DFT results

At the r2SCAN level, oxygen vacancy in amorphous InGaZnO$_4$ (cooling rate 270 K/ps) (E$_F$ = E$_C$, 32 sampled sites capable of trapping electrons) (remark: a learned potential made the glass; not checked against measurements) shows a fraction of sites with stable charge state +2 of 78 % and a fraction of sites with stable charge state 0 of 22 %.

At the HSE06 level, two H sitting in one O vacancy of amorphous In$_2$O$_3$ (E$_F$ = E$_C$, 7 sampled sites capable of trapping electrons) (remark: a learned potential made the glass; not checked against measurements) shows a fraction of sites with stable charge state +2 of 100 %.